[GGA-PBEsol] lanthanum yttrium oxide (LaYO3) (P3m1, No. 156), at the lattice parameters of LaScO3: mean distance to the nearest neighbour = 2.267 Å, mean distance from the Y site to its 4 nearest neighbours = 2.179 Å
[GGA-PBE] orthorhombic nickel germanide, -3% biaxial strain in (010), no Poisson relaxation: mean distance to the nearest neighbour = 2.319 Å, shortest distance from Ni to its first shell of neighbours = 2.319 Å, longest distance from Ni to its first shell of neighbours = 2.748 Å
[GGA-PBEsol] RuCu (P-6m2), on the lattice of CoCu: mean distance to the nearest neighbour = 2.461 Å, mean distance from the Ru site to its 12 nearest neighbours = 2.495 Å
[GGA-PBE] GaAlBP3 (C2221), on the lattice of GaAlBAs3: mean distance to the nearest neighbour = 2.234 Å, mean distance from the P site to its first shell of neighbours = 2.125 Å